First-principles data

Zn4S2SeTe (space group P3m1), Br substituting for Te (site 1 of 2), 1 in 8 / optPBE-vdW (remark: doubtful: it includes the strain energy of another functional's geometry) / substitutional energy -0.02 eV
Nb3Pd (space group Pm-3n, no. 223), neutral H interstitial (H_{i}), supercell of 32 atoms / r2SCAN / maximum atomic displacement in the host lattice 0.160 angstrom
Cu2O (space group Cmcm, no. 63), (110) facet, slab thickness = 13.1 Å / HSE12s (remark: doubtful: it includes the strain energy of another functional's geometry) / γ_surf 0.59 J/m^2
Mo2SeTe3 (space group P2/m, no. 10), P dopant on a Se site (PSe), 1 out of 4 / r2SCAN+rVV10 (remark: doubtful: the moment doesn't fit the electron count, so bands are partly filled on this k-mesh) / computed energy gap between occupied and unoccupied states 0.000 eV
LiCuNb2Se6 (space group R3, no. 146) / MACE-MPA-0 (machine-learned potential) / V/N 21.1 A^3/atom
In3GaP2Sb2 (space group P1, no. 1), As dopant on a Sb site (AsSb) (site 2 of 2), 1 out of 8 / r2SCAN+D3(BJ)+SOC (remark: doubtful: it includes the strain energy of another functional's geometry) / substitutional energy -0.35 eV
ThIrSi3 (space group I4mm), (100) surface, 8.5 Å film / r2SCAN / vacuum work function 4.07 eV
W4ReMo3Sn4 (space group Amm2) / PBEsol / polycrystalline longitudinal sound velocity 4.756 km/s / polycrystalline shear wave velocity 2.655 km/s / elastic Debye temperature θD 334.2 K
MgZn3Se3Te (space group R3m, no. 160), (11-20) facet, slab thickness = 6.2 Å / HISS+SOC (remark: doubtful: it includes the strain energy of another functional's geometry) / γ_surf 0.41 J/m^2
Nb4Cr4Sn (space group Imm2, no. 44) / r2SCAN / V/N 15.4 A^3/atom
CaTi2O4 (space group Cmcm, no. 63), Sc dopant on a Ca site (ScCa), 1 out of 6 / r2SCAN / near-Fermi-level density of states (DOS, window half-width ≈ 0.4 eV) 0.448 states/eV per atom
Fe4Al3, slab cut parallel to the (001) plane, t_film ≈ 10 Å, surface ∥ parent {100}_cubic / WC / magnetic moment 1.10 Bohr magnetons per atom
hexagonal InGaO3, Te dopant on an In site (TeIn), 1 out of 6 / HSE06 / computed largest gap near EF 2.044 eV / computed energy gap between occupied and unoccupied states 0.000 eV [measured: undoped InGaO3 (β-Ga2O3 type, C2/m): band gap = 3.3 eV (approximate)]
beta-MoSi2 / LDA / computed energy gap between occupied and unoccupied states 0.031 eV
TaVW4 (space group P4/mmm, no. 123) / BEEF-vdW (remark: doubtful: it includes the strain energy of another functional's geometry) / heat of formation -0.08 eV atom⁻¹
Ti6CuTe2, slab cut parallel to the (10-10) plane, roughly 12 angstroms thick, using the ordered phase's crystallographic axes, outermost titanium atoms replaced by hafnium / mBEEF (remark: doubtful) / vacuum work function 3.70 eV